First-principles data

crystal  case  theory  remark  greatest depth of the Xe (below the host's highest atom, negative above it) [Å]  closest approach of the projectile to any Cl atom [Å]  closest approach of the projectile to any Si atom [Å]  greatest recoil energy of any of the slab's Si atoms [eV]  greatest recoil energy of any of the slab's Cl atoms [eV]
initially bare Si(100), with buckled dimers (p(2×2)), after adding 10.2 Cl per nm²  one impact of a neutral 25 eV Xe atom, incident along the normal, aimed at a point 0.1 Å from the highest Si atom, on a line that passes 1.85 Å from Cl 1.0 Å above the top and 0.10 Å from Si at the top, slab at 0 K  r2SCAN molecular dynamics  one trajectory, not a mean  -0.62  2.48  2.02  2.83  3.46